Calculated properties

1. a single Sb adatom on Pd(100): transition-state theory on RPBE with PBEsol's prefactor (remark: the same calculation in r2SCAN+rVV10 missed its lab check on barriers; the program warned about an electronic state; the slab's magnetism may be an artefact) surface-diffusion hop rate per path, lowest-barrier direction, 25 °C 3.8e-07 s⁻¹, surface-diffusion hop rate per path, lowest-barrier direction, 100 °C 0.0024 s⁻¹, surface-diffusion hop rate per path, lowest-barrier direction, 250 °C 52 s⁻¹, surface-diffusion hop rate per path, lowest-barrier direction, 400 °C 13000 s⁻¹
2. Al substituting for Cu at the Σ5 (210)[001] symmetric tilt grain boundary in fcc Cu, one Al atom per 0.14 nm² of boundary, pulled along its normal at 0 K with the lateral lattice held, 30-site bicrystal 3.6 Å across at its narrowest with boundaries 12 Å apart: PBEsol (remark: not checked against measurements; too small to tell from the scatter between runs) change in peak tensile stress relative to the pristine grain boundary -5.8 %
3. vapor-phase ligand metathesis of SiH<sub>2</sub>ClCH<sub>3</sub> with Al(CH<sub>3</sub>)<sub>3</sub> giving SiH<sub>2</sub>(CH<sub>3</sub>)<sub>2</sub> and Al(CH<sub>3</sub>)<sub>2</sub>Cl: PW6B95-D3(BJ)//ωB97X-D3(BJ) (remark: not checked against measurements) enthalpy change of the reaction at 298 K -73.8 kJ/mol
4. Ni<sub>2</sub>Si (Pnma), random distribution of silicon vacancies, defect site fraction 12.0/100 overall, 36% on Si sites, spin-polarized with FM initial guess: PBEsol (remark: the lattice partly rebuilt itself on relaxing; not fully relaxed) average magnitude of the atomic magnetic moments 0.00 μB, max. abs. site magnetic moment 0.08 μB
5. hydroxylated monoclinic HfO2(-111), with 2.3 terminal OH and 2.3 bridging OH per nm², band of the antisymmetric C-H stretch of CH2 bonded to C and Ga (mixed with the antisymmetric C-H stretch of CH3 bonded to C; one mode per cell) at the reacting site after the step O-H* + GaEt3 → O-GaEt2* + C2H6, 1.3 nm² cell: rev-vdW-DF2 (remark: the product may have lower forms) ⟨d⟩ of the stretching bonds 1.104 angstrom
6. Ti3SiC2 (P63/mmc), Zn migration by the vacancy mechanism, on Si's site, paired with a vacancy of Si: RPBE on r2SCAN geometries (remark: not checked against measurements; activation energies built on it missed their lab check) activation energy for migration within the (001) plane 0.78 eV, energy of the highest solute–vacancy exchange transition state above the lowest-energy solute–vacancy pair 0.78 eV
7. wurtzite AlN (P6<sub>3</sub>mc), Er<sub>Al</sub>, zero net charge: r2SCAN + T-matrix (remark: not checked against measurements) frequency of the lowest phonon-scattering resonance, sharp or broad, determined from scattering phase shifts 2.9 THz
8. [Au(NO<sub>3</sub>)(H<sub>2</sub>O)](aq) + NO<sub>3</sub>⁻(aq) ⇌ [Au(NO<sub>3</sub>)<sub>2</sub>]⁻(aq) + H<sub>2</sub>O, ligand, in any protonation state: nitrate: r2SCAN-D4/SMD//B3LYP-D4 with 12 explicit outer waters (remark: the same calculation in ωB97M-V/SMD missed its lab check; the method's mean absolute error on like measurements is 2.9 log units) lg K for complex formation at 25 °C -3.3
9. zircon-type HfO<sub>4</sub>Si, Y<sub>Hf</sub>, charge state 0, total spin 1/2, approximate point group C1: HSE06 (remark: the defect's images may have set the spin's place) combined contribution of all hafnium atoms to the net spin magnetisation -0.02 electrons, combined contribution of all oxygen atoms to the net spin magnetisation 1.03 electrons, combined contribution of all silicon atoms to the net spin magnetisation -0.01 electrons, combined contribution of all yttrium atoms to the net spin magnetisation 0.00 electrons
10. the aqueous conversion of [V(C6H4O2)(H2O)4]⁺ (octahedral, triplet, ligand bound by 2 phenolic O) to [V(C6H5O2)(OH)(H2O)4]⁺ (octahedral, triplet, ligand bound by 1 phenolic O, protonated at phenolic O), balanced by liquid water; ligand, in any protonation state: catecholate: ωB97M-V/SMD//B3LYP-D4 with 12 explicit outer waters and a learned potential's vibrations (remark: not checked against measurements; unsure by about 10 kJ/mol) standard Gibbs free energy change at 25 °C 46.0 kJ/mol
11. orthorhombic Hf0.5Zr0.5O2 between TiN(111) electrodes with 5.6 more O per nm², Ti atom (bonded to 5 N at 2.04 to 2.14 Å; 2.2 Å from the defect's centre; 2.3 Å into the electrode from the electrode's outer plane that the polarization points towards) at an N vacancy (3.5 Å into the electrode from the electrode's outer plane that the polarization points towards) in a stack: LAK ΔSCF on r2SCAN geometries (remark: atoms' shifts narrowly missed their lab check; one small model of the interface; the oxide has a head-to-head domain wall) ΔBE (Ti 2p, same atom, with defect minus without) -0.25 eV
12. α-Al2O3 (R-3c), C on O's site next to Si on Al's site, charge 0, spin 1/2, about C1 symmetry, nucleus: Al with 5 O at 1.86 to 2.04 Å and 1 C at 2.00 Å, 2.0 Å from the atom with the most spin: HSE06 aluminum-27 nuclear quadrupole coupling eQV_zz/h -11.1 MHz, EFG asymmetry parameter η 0.28, spin density integrated over the atom's Voronoi cell 0.024 electrons, net s-electron spin within the atom's projector augmented-wave sphere 0.004 electrons, site-projected net spin of p character (PAW sphere) 0.007 electrons, d-orbital spin population in the atom's PAW sphere 0.005 electrons
13. (CH3)2NNH2 adsorbed on Co(0001): r2SCAN+rVV10//rev-vdW-DF2 (remark: the same calculation in rev-vdW-DF2 missed its lab check on binding energies) ΔG of adsorption at 200 °C and a pressure of 10 Pa, harmonic adsorbate model -0.15 eV, ΔG of adsorption at 300 °C and a pressure of 10 Pa, harmonic adsorbate model 0.12 eV, ΔG of adsorption at 400 °C and a pressure of 10 Pa, harmonic adsorbate model 0.39 eV
14. Ir (Fm3̄m), Cl-O pair (both atoms off-center substitutionals on Ir sites), 108-site supercell, r = 2.69 Å, lattice-site spacing 2.72 Å, no neighbours of the host in common, Cl with 4 Ir neighbours, O with 3 Ir neighbours: r2SCAN shortest O-Ir interatomic distance 1.99 angstrom, off-center displacement of O 1.19 angstrom
15. diffusion of the pair of substitutional P and a vacancy on Si sites along the Σ5 (310)[001] symmetric tilt grain boundary in fluorite NiSi2: r2SCAN (remark: not checked against measurements) defect segregation energy, E<sub>seg</sub>, from the NiSi<sub>2</sub> bulk to the boundary (negative for attraction) -0.75 eV
16. bare anatase TiO<sub>2</sub>(001) surface, etch step HBr(g) → Br (on 1 Ti) + H (on 1 O), with the surface's Ti-O parted (HBr splitting its H-Br bond, starting over Ti and O), 1.28 nm² supercell: ωB97M-V//r2SCAN+rVV10 (remark: not checked against measurements; the surface is metastable, as it has a lower form) reaction energy ΔE<sub>r</sub> from the isolated reactants to the product -2.20 eV